DFT results

Task: estimate the rev-vdW-DF2 result for the band of the Si-O stretch of OH bonded to Si (mixed with the motion of the slab's own bonds; one mode per cell) at the reacting site before the step O-HfCl3* + H2S → O-HfCl2(SH)* + HCl (earlier: HfCl4 binds at O-H and loses Cl as HCl) on (101) surface of α-cristobalite SiO<sub>2</sub> with 4.9 Q³ silanols/nm² (cell area 1.6 nm²) (remark: not checked against measurements).
Answer: surface-normal component of the infrared intensity per cell 1.2 km/mol